PrCuIn in P-62m, No. 189 by r2SCAN -> wavelength of the reflectance dip 440 nm, R_min at the reflectivity dip 48 %
CaPd3Au2 in P6/mmm, No. 191 by r2SCAN -> maximum ρλ over the transport axes 18.3 ×10⁻¹⁶ Ω m²